* CsCu2BiCl6 (R-3, rhombohedral), -3% [0001] uniaxial strain, lateral dimensions fixed: r²SCAN lowest ω_opt(Γ) (< 0 if imaginary) 16.02 cm-1, average high-frequency dielectric constant 3.361, mean long-wavelength refractive index 1.833, Δn (ne − no) -0.306
* Mg2CdHg4S7 (R3m, rhombohedral), +1.5% (0001) biaxial strain, out-of-plane dimension fixed: r²SCAN E_strain 4.639 meV atom⁻¹, half-trace of the in-plane stress tensor (compression negative) 1.921 GPa
* Ga2AlPAs2 (I-4m2, tetragonal): GFN1-xTB (tight binding) (remark: without LO-TO splitting) maximum zone-center phonon frequency (no LO-TO splitting) 352 cm-1
* vanadium diantimonide (I4/mcm, tetragonal), -3% (110) biaxial strain, out-of-plane dimension fixed: PET-OMat-S (machine-learned potential) (remark: without LO-TO splitting) maximum zone-center phonon frequency (no LO-TO splitting) 283 cm-1